{"formula": "V_O–2H complex near the o-Hf0.5Zr0.5O2(100)/a-SiO2 interface", "case": "in orthorhombic Hf0.5Zr0.5O2, 0.3 Å from interface 1", "xc": "HISS", "remark": "one site in one model; its depth differs with its charge; the same calculation in HSE06 missed its lab check", "(+2/0) charge transition level above the VBM of orthorhombic Hf0.5Zr0.5O2 [eV]": 4.50}
{"formula": "an O vacancy near the interface of orthorhombic Hf0.5Zr0.5O2(100) on amorphous Al2O3", "case": "4.2 Å into the amorphous Al2O3 from interface 1, at a site bonded to 3 Al", "xc": "r2SCAN", "remark": "one site in one model; not converged with the cell's size; a lower structure may be missing; the same calculation in HSE06 missed its lab check", "(+2/0) charge transition level above the VBM of orthorhombic Hf0.5Zr0.5O2 [eV]": 3.00}